Simulation summary

Calculations on a freestanding 3.02 nm thick membrane with (0001) surface orientation, made of molybdenum phosphide (MoP) [#187] (19 atomic planes, Mo termination on each side, ordered N adsorption on the top surface at 5.5 atoms nm⁻², [11-20] transport at 300 K, from projections onto atom-centered spheres) with DFT-r2SCAN yield a relative surface-state contribution to the ballistic conductance (states with over 75% weight within 5 Å of the surface) of 11 %.
With DFT-r2SCAN, we obtain for a free-standing 2.9 nm thick (110) film of Mo [Im-3m] (13 atomic layers, with 7.1 F atoms/nm² adsorbed in an ordered layer on the top face, 300 K, current along [1-1-1], by projection on atomic spheres) a relative surface-state contribution to the ballistic conductance (states with over 75% weight within 5 Å of the surface) of 12 %.
Calculations on a free-standing 2.9 nm thick (100) film of AuAl2 [Fm-3m] (19 atomic layers, both faces Al-terminated, 300 K, current along [011], by projection on atomic spheres) with DFT-r2SCAN yield a relative surface-state contribution to the ballistic conductance (states with over 75% weight within 5 Å of the surface) of 15 %.